Ba2BiNbO6 (C2/c, no. 15), Zr incorporated on the Bi sublattice (Zr_Bi), 1-in-4 replacement / vdW-DF / net spin magnetization integrated over the cell 0.995 μ_B / maximum local spin moment 0.459 μ_B
double perovskite Sc2MnNiO6(010), film 10.7 angstroms in thickness / r2SCAN+rVV10 (remark: not the ground state) / ionization potential (IP) 5.89 eV
AuSn2Bi (R3m) / DFT-PBEsol / E_f -0.05 eV per atom
MgIn2Se4 (Fd-3m), neutral Se vacancy, 28-atom cell, from the pure elements / DFT-r2SCAN / formation energy 2.70 eV